DFT results

orthorhombic Ni$_{3}$Co (#47) was studied in r2SCAN, where its elastic stiffness constant C$_{11}$ equals 424 GPa, its elastic stiffness constant C$_{12}$ equals 168 GPa, its elastic stiffness constant C$_{13}$ equals 82.6 GPa, its elastic stiffness constant C$_{22}$ equals 316 GPa, its elastic stiffness constant C$_{23}$ equals 169 GPa and its elastic stiffness constant C$_{33}$ equals 418 GPa.
Within r2SCAN, Nd3InC (Pm-3m) is found to have an elastic stiffness constant C$_{11}$ of 136 GPa, an elastic stiffness constant C$_{12}$ of 33.9 GPa and an elastic stiffness constant C$_{44}$ of 48.9 GPa.